Calculated properties

* In2Rh4LaCa [P-6m2, hexagonal], (11-20) surface, 11.3 Å film: r²SCAN mean nearest-neighbour (NN) spacing 2.681 Å, z_max − z_min of the slab's atomic positions 9.719 Å, shortest interatomic distance d_min 2.456 Å
* SnNb2Hf [P21/m, monoclinic]: r²SCAN calculated VBM–CBM gap 0.00 eV